| Crystal | Case | Theory | Remark | Log10 of the uptake rate on Cu(111) over that on SiO2 (150 °C) | Log10 of the uptake rate on Cu(111) over that on SiO2 (250 °C) | Log10 of the uptake rate on Cu(111) over that on SiO2 (350 °C) |
|---|---|---|---|---|---|---|
| pair of bare Cu(111) and, as its reference, amorphous SiO2 with 4.1 OH/nm² | initial uptake of (diisopropylamino)silane after the inhibitor aniline (100 Pa; a full layer wherever it stays), precursor pressure of 10 Pa | transition-state theory on r2SCAN+rVV10 (no better than guessing on published processes) | this method missed its lab check on sticking probabilities; first steps on ideal surfaces, not a film's selectivity; one patch of a glass that a learned potential made; the reference surface relaxed to a lower form; the slab has a lower form; this approach missed its lab check on selectivity; uptake on Cu(111) is rough | -42.7 | -35.2 | 1.2 |